At the EAM (force field) level, monoclinic Ni3Pt2Co (Cm) (+2.4% biaxial strain in (100), no Poisson relaxation) shows an E_strained − E_unstrained of 17.09 meV per atom and an average in-plane stress (tensile positive) of 8.986 GPa.
At the GLLB-SC level, HfZrSi2O8 (I-4m2) (-2.4% uniaxial strain along [100]) shows a calculated band-gap energy of 8.41 eV.
According to PBE+U, rhombohedral SbCo2GaO6 (R3) has a lattice parameter a of 5.220 angstrom and a c of 13.80 angstrom.
According to GW (G0W0 from PBE), trigonal Al2GaInN4 (P3m1) has a calculated band-gap energy of 2.13 eV.
According to SCAN, a two-dimensional crystal of NbSe2 (biaxial strain ε∥ = +2.4%) has an E_vac − EF of 5.72 eV.
According to PET-OMAD-S (machine-learned potential), hexagonal Ru3Co3MoW (P-6m2) has an average volume per atom of 12.6 A^3/atom.
At the DFT (PBEsol) level, orthorhombic Sn2AuSb2 (Aea2) (biaxial ε∥ = -2%, (001) plane) shows a longest Au–neighbour distance in the first coordination sphere of 2.944 angstrom and an εzz (z normal to the (001) plane) of 2.523 %.
At the r2SCAN meta-GGA level, PdAu3Ag (P3m1) shows an electronic DOS in a window of about ±0.2 eV centered on the Fermi energy of 0.304 states/eV per atom.
At the r²SCAN+rVV10 level, hexagonal ReWS4 (P-6m2) (at a pressure of 1.5 GPa) shows an electronic DOS in a window of about ±0.2 eV centered on the Fermi energy of 0.398 states/eV per atom, a spin polarization near EF of 51.62 % and a maximum spin magnetic moment on a single atom of 0.700 μ_B.
At the DFT (PBEsol) level, a two-dimensional crystal of NbNBr shows an electronic DOS in a window of about ±0.2 eV centered on the Fermi energy of 1.313 states/eV per atom.
According to HSE06 hybrid DFT, tetragonal Sn3Si (P-4m2) has a calculated minimum vertical band gap of 0.270 eV.
At the SCAN level, rhombohedral MoHfCN (R3m) shows a calculated band-gap energy of 0.00 eV.